DFT results

GAM run on Co8FeNi (Pm), Zn incorporated on the Fe sublattice (Zn_Fe), 1 out of 4 finished: near-Fermi-level density of states (DOS, window half-width ≈ 0.4 eV) = 0.967 states/eV per atom, spin polarisation in the vicinity of the Fermi level = -72.94 %, total magnetic moment per cell = 65.67 μ_B, largest local spin magnetic moment μ_spin = 2.699 μ_B
r2SCAN meta-GGA run on IrNi7 (Fm-3m) finished: near-Fermi-level density of states (DOS, window half-width ≈ 0.4 eV) = 1.189 states/eV per atom, spin polarisation in the vicinity of the Fermi level = -58.07 %, largest local spin magnetic moment μ_spin = 0.888 μ_B
OFR2 run on WMo2CrC4 (Imm2) finished: near-Fermi-level density of states (DOS, window half-width ≈ 0.4 eV) = 0.264 states/eV per atom
rev-vdW-DF2 run on Ta3W2 (I4/mmm), Re incorporated on the W sublattice (Re_W), 1 out of 10 finished: near-Fermi-level density of states (DOS, window half-width ≈ 0.4 eV) = 0.862 states/eV per atom
r2SCAN+rVV10 run on AlB2-type magnesium diboride (P6/mmm), Mo incorporated on the Mg sublattice (Mo_Mg), 1 out of 8 finished: near-Fermi-level density of states (DOS, window half-width ≈ 0.4 eV) = 0.296 states/eV per atom
TM run on GeHfSn2Zr5 (Amm2) (remark: doubtful: the cell isn't fully relaxed) finished: near-Fermi-level density of states (DOS, window half-width ≈ 0.4 eV) = 0.563 states/eV per atom, formation energy referenced to the P-62m phases of Hf6Sn2Ge and Zr6Sn2Ge = -13.82 meV atom⁻¹
DFT (PBEsol) run on NbIr (P4/mmm), Cr substituting for Nb, 1 in 16 finished: near-Fermi-level density of states (DOS, window half-width ≈ 0.4 eV) = 0.782 states/eV per atom
r2SCAN+rVV10 run on MnNi3S4 (P-43m), Sb incorporated on the Mn sublattice (Sb_Mn), 1 out of 4 finished: near-Fermi-level density of states (DOS, window half-width ≈ 0.4 eV) = 0.694 states/eV per atom